Compound	Symmetry	Method	Remark	Lowest optical-branch frequency at the BZ center (negative for an imaginary mode) [cm^-1]
Cd3HgS3Se	P3m1, No. 156	DFT-PBE	-	21.13
Ti3SnO8	Immm, No. 71	DFT-r2SCAN	doubtful: two programs disagree under PBEsol	-55.40